ωB97M-V//ωB97X-D3(BJ) run on gaseous OsH4, name: osmium tetrahydride (remark: not checked against measurements) finished: vertical ionization energy = 9.17 eV, IE_ad = 8.47 eV, EA_vert = 0.55 eV, adiabatic electron affinity EA_ad = 1.16 eV, VDE (anion) = 1.62 eV
r2SCAN-D4//ωB97X-D3(BJ) run on gaseous nBuNH2, name: butylamine (remark: this method's mean absolute error is over its lab check's limit) finished: vertical ionization energy = 8.88 eV
B2GP-PLYP-D3(BJ)//ωB97X-D3(BJ) run on gaseous Mo(iPrCp)2H2, name: dihydridobis(isopropylcyclopentadienyl)molybdenum (remark: not checked against measurements) finished: vertical ionization energy = 6.14 eV, IE_ad = 5.98 eV
ωB97M-V//ωB97X-D3(BJ) run on gaseous SnF4(NMe3), name: tetrafluoro(trimethylamine)tin (remark: not checked against measurements) finished: vertical ionization energy = 11.43 eV, adiabatic IE to a weakly bound cationic complex of fragments = 8.98 eV, EA_vert = 0.04 eV, adiabatic electron affinity EA_ad = 1.43 eV, VDE (anion) = 2.95 eV